First-principles data

Task: estimate the r2SCAN result for Zr2CBi (space group No. 166).
Answer: product of resistivity and electron mean free path along the least favourable axis 34.2 ×10⁻¹⁶ Ω m²

Q: What does r2SCAN give for ZrFeAs2 (space group No. 129)?
A: The enthalpy of formation is -0.7 eV per atom.

Task: estimate the r2SCAN result for CaLa2Ag9 (space group R-3m).
Answer: colour parameter L* 87, a* (CIELAB colour) -2, CIE b* 7 and chroma C* 8

Q: What does r2SCAN+U give for Sr5Ca3Mn7TiO24 (space group No. 8)?
A: The electron effective mass mn* (density of states) is 1.7 m0, the NC (300 K) is 5.6e+19 per cm³, the splitting between the lowest CB and the next like-spin CB is 0.00 eV, the exchange splitting between the conduction band minima of the two spin channels is 0.00 eV, the hole eff. mass is 1.7 m0 and the valence-band density-of-states effective mass is 2.4 m0.

Q: What does r2SCAN+rVV10 give for MgUI6 (space group P-31m)?
A: The effective mass of electrons is 12.00 m0.

Q: What does r2SCAN give for TiFeRuIr (space group No. 216)?
A: The 400–700 nm absorption cross section per volume of a sphere in water in the small-particle limit is 6.9 μm²/μm³ and the 700–1350 nm absorption cross section per volume of a sphere in water in the small-particle limit is 2.9 μm²/μm³.

Q: What does r2SCAN give for Sr6RhGa (space group No. 38)?
A: The shortest Rh–Ga bond length is 2.46 Å, the shortest Sr–Rh bond length is 2.97 Å, the shortest Sr–Ga bond length is 3.32 Å and the distance between nearest strontium atoms is 3.74 Å.

Q: What does r2SCAN give for Gd2SiO4Te (space group Pbcm)?
A: The Pugh's ratio B/G is 2.06, the longitudinal sound velocity is 5.18 km s⁻¹, the shear wave velocity is 2.81 km s⁻¹, the Debye sound velocity vD is 3.14 km s⁻¹, the θD is 377 K and the minimum phonon thermal conductivity is 0.98 W/m·K.